HSE06 on r²SCAN geometries run on amorphous InGaZnO4 of low density (5.53 g/cm³), O atom (bonded to 1 In and 2 Ga; 3.45 Å from the defect) at interstitial H (charge -1; as a hydroxyl; nearest metals Zn at 2.4 Å, Zn at 2.5 Å, Zn at 2.6 Å, In at 3.3 Å and Ga at 3.4 Å) (remark: such values missed their lab check; a learned potential made the glass; it may ionize in a larger cell; metals trap two of the electrons, and in HSE06 such forms are almost never as stable as charge +1; includes a lasting rearrangement of the glass; the sign means little, as η is near 1) finished: C_Q(¹⁷O) = 4.64 MHz